{"compound": "Sc2TiP3", "space_group": "P-3m1", "method": "r2SCAN", "ΔEf [eV atom⁻¹]": -1.54}
{"compound": "BeCd5S2Te4", "space_group": "P3m1", "method": "PBEsol", "calculated minimum direct band gap [eV]": 0.173}
{"compound": "MoS2Se2V", "space_group": "R3m", "system": "-0.8% biaxial strain in the (0001) plane", "method": "r2SCAN+D3(BJ)", "net magnetization [μB/atom]": 0.15}
{"compound": "Br4CuNa2", "space_group": "Cmmm", "method": "r2SCAN", "volume [Å^3/atom]": 27.6}
{"compound": "zinc-blende MgSe", "space_group": "F-43m", "system": "+3% biaxial strain in the (001) plane", "method": "HSE06+BSE", "optical transition energy (median) [eV]": 5.235}
{"compound": "GeMg2N4Zr", "space_group": "P2/m", "system": "on the lattice of Mg2ZrSnN4", "method": "PBEsol", "calculated band gap [eV]": 0.18}
{"compound": "PtS4Zr", "space_group": "P2/m", "system": "+1% uniaxial strain along [001], other dimensions held", "method": "optB88-vdW", "calculated band gap [eV]": 0.73}
{"compound": "beta-BiFeO3", "system": "at 4 GPa", "method": "PBEsol+DMFT", "remark": "not the ground state", "calculated band gap [eV]": 3.15}